Calculated properties

clean Si(100)-p(2×2) surface with asymmetric dimers, C atom (bonded to O and 2 C, and to Si of the surface) of intact adsorbed acetone, 0.85 nm⁻² coverage
functional: HSE06 ΔSCF on r²SCAN+rVV10 geometries
remark: not checked against measurements
core-level C 1s binding-energy shift (relative to C bonded to O and 2 C in gaseous acetone): -3.32 eV